Simulation summary

PBEsol+SOC gives Al₂Cu₂ScCa in P3̄m1, no. 164 a calculated electronic band gap of 0.00 eV.